First-principles data

ωB97X-D3(BJ) gives gaseous TaCl4(Me-amd)⁺ (doublet, cation of: tetrachloro(N,N'-dimethylacetamidinato)tantalum) a Hirshfeld charge on the Ta atom of 0.62 e, a least positive Hirshfeld charge on one Cl atom of -0.12 e, a most positive Hirshfeld charge on one Cl atom of -0.04 e, a Hirshfeld charge on the N,N'-dimethylacetamidinato ligand of 0.70 e, a Hirshfeld spin population on the Ta atom of 0.00 and a lowest Hirshfeld spin population on one Cl atom of 0.00. rev-vdW-DF2//r²SCAN+rVV10 predicts that the removal of one surface atom as Ir(g) on iridium (100) surface, bare before adsorption, with 0.9 × 10¹⁴ O atoms/cm² adsorbed (1.18 nm² cell) (remark: not checked against measurements; an upper bound) has a removal energy (at the easiest site found, with any ligands taken from the surface) of 8.79 eV. r²SCAN+rVV10 predicts that one Ar atom in amorphous Zr2Al2O7 (at one cell's bottleneck, in a ring of 6 Zr and 6 O atoms, centred 1.05 Å from the nearest atom of the undisturbed glass, closest contact Ar to O 2.49 Å) (remark: not checked against measurements; a learned potential made the glass; bonds of the glass change; one of the path's saddles is unconfirmed, so the barrier may be too low; a lower path may be missing) has a barrier to permeation (highest point of the easiest path through the glass, relative to the free gas) of 6.93 eV, a barrier to diffusion (highest point of the easiest path through the glass, relative to the lowest site) of 4.78 eV and a zero-point correction to the barrier to permeation of 0.04 eV. r²SCAN+rVV10 gives a gain peak (mostly the scissor of NH2 bonded to N and Rh) in the infrared difference spectrum (after less before, reacting groups only, field normal to the surface, 20 cm-1 line width) of the step N2H4 → NHNH2* + H* (N2H4 dissociates at a bond to H) on clean Rh(111) (1.0 nm² cell) (remark: such values missed their lab check in r2SCAN+rVV10; the product may have lower forms) a harmonic wavenumber of 1590 cm-1. DD-PBE0 on r²SCAN+rVV10 geometries predicts that 8-formula-unit perovskite SrZrO3 cell containing 2 K substituted for Sr and 1 vacant O site (lowest arrangement found, stress-free, space group Pm) (remark: not checked against measurements) has a calculated band gap of 4.8 eV. HSE06 on r²SCAN+rVV10 geometries predicts that wurtzite ZnO with Cd on 25% of the cation sites ((0001) film at 0% biaxial strain, one quasi-random Zn36Cd12O48 cell) (remark: this method missed its lab check) has a calculated band gap (counting any defect levels) of 2.0 eV. DD-RSH-CAM gives W_La in rhombohedral perovskite LAO (remark: spin-orbit coupling matters here, and is left out; less sure for a partly filled d or f shell; r2SCAN misplaces the host's 4f levels; the host's gap may be too wide) a transition level above valence band (+3/+1) of 3.07 eV, a transition level below conduction band (+3/+1) of 3.35 eV, a transition level above valence band (+1/0) of 4.48 eV, a transition level below conduction band (+1/0) of 1.94 eV, a transition level above valence band (0/-1) of 5.75 eV and a transition level below conduction band (0/-1) of 0.67 eV. r²SCAN molecular dynamics predicts that the O PKA in IGZO (InGaZnO4) (layered, Ga/Zn-ordered structure, axes b < a < c, bonded to 3 In and 1 Zn, 182-atom cell at 0 K, kicked along [-0.74 1 -0.52], 51° from pointing at a bonded neighbour, on a line that passes 0.7 Å from the Ga atom 3.8 Å ahead, one trajectory after a recoil of 17.2 eV) (remark: may be off, as a trajectory didn't conserve energy well) has a closest In-In approach in the cell of 3.08 Å, a closest In-O approach in the cell of 1.76 Å, a closest In-Zn approach in the cell of 2.98 Å, a closest O-O approach in the cell of 1.33 Å, a closest O-Zn approach in the cell of 1.62 Å and a closest Zn-Zn approach in the cell of 2.82 Å. r²SCAN+rVV10 gives a loss peak (mostly the O-H stretch of OH bonded to Hf) in the infrared difference spectrum (after less before, reacting groups only, field normal to the surface, 20 cm-1 line width) of the step OH* + MeSO3H → O3SMe* + H2O on OH-covered monoclinic HfO2(-111) (2.3 terminal OH nm⁻², 2.3 bridging OH nm⁻²) (1.3 nm² cell) (remark: such values missed their lab check in r2SCAN+rVV10; the product may have lower forms) a harmonic wavenumber of 3809 cm-1. rev-vdW-DF2 gives the band of the O-H stretch of weakly hydrogen-bonded OH bonded to Si (the higher in wavenumber of 2 such; 2 modes per cell) at the reacting site before the step O-H* + Ru(EtCp)(dmpd) → O-Ru(EtCp)* + Hdmpd (dmpd = 2,4-dimethylpentadienyl) on α-cristobalite SiO2(101) with 4.9 single silanols per nm² (1.6 nm² cell) (remark: such values missed their lab check in r2SCAN+rVV10) a harmonic wavenumber (intensity-weighted mean) of 3622 cm-1. rev-vdW-DF2 gives AlHCl(ads) on RuAl(110) with Al/Ru termination (remark: this method missed its lab check) a formation energy (against Al(s) and HCl(g)) of -3.34 eV. HISS gives N on O's site in monoclinic ZrO2 (space group P21/c) (on the O site with 3 Zr neighbours at a mean 2.09 Å, net spin 1 μB at charge 0 and 0 μB at charge -1, in a metastable form at charge -1) (remark: one charge is never the lowest (negative U); such values missed their lab check) a vertical emission energy if radiative (electron capture at charge 0) of 2.13 eV and a vertical photoionization energy (electron release from charge -1) of 4.67 eV. harmonic transition-state theory on rev-vdW-DF2 gives the formation of SiH3SiH2* and HBr* from Si2H6* and Br* on the silicon-terminated HfSi(210) surface (indexed with b < c < a) (remark: this method missed its lab check on barriers; an adsorbate has partly split) a log10 of the forward rate constant in s⁻¹ (200 °C, per site at unit coverages) of -3.9, a log10 of the forward rate constant in s⁻¹ (300 °C, per site at unit coverages) of -0.9, a log10 of the forward rate constant in s⁻¹ (400 °C, per site at unit coverages) of 1.3 and a log10 of the backward rate constant in s⁻¹ (300 °C, per site at unit coverages) of 9.4. DD-r²SCAN gives Cr_Al in wurtzite aluminum nitride (space group P6_3mc) (net spin 2 μB at charge +1 and 3 μB at charge 0) a transition level above valence band (+1/0) of 2.75 eV and a transition level below conduction band (+1/0) of 3.89 eV. HISS predicts that an O vacancy with added 2 H near the interface of Al-doped HfO2/SiO2 on Si(001) (0.5 Å into the amorphous SiO2 from interface 2, the first interface of SiO2 with HfO2) (remark: one site in one model; not checked against measurements) has a passivation reaction energy (negative if exothermic) exchanging atoms with H2 molecules (Fermi level at mid-gap of Si) of -0.28 eV. r²SCAN gives SiC (space group F-43m) (under a constant hydrostatic tension of 2 GPa, in tension along [100], other stresses relaxed, stress and strain counted from the hydrostatic state) a strain enthalpy (at 1% tensile strain) of 1.1 meV/atom, a strain enthalpy (at 2.5% tensile strain) of 7.1 meV/atom, a strain enthalpy (at 5% tensile strain) of 28.8 meV/atom, a strain enthalpy (at 7.5% tensile strain) of 65.4 meV/atom, a strain enthalpy (at 10% tensile strain) of 116.7 meV/atom and a strain enthalpy (at 12.5% tensile strain) of 182.6 meV/atom.